According to HSE06@PBE, the (11-20) surface of BaSrO2 [R-3m] (5.7 Å film) has a computed VBM–CBM gap of 2.28 eV.
Experiment gives bulk ZnSe (F-43m) a band gap of 2.82 eV. At the PBE+D4 level, the (110) surface of zinc-blende ZnSe [F-43m] (10.0 Å film) shows a computed VBM–CBM gap of 1.86 eV.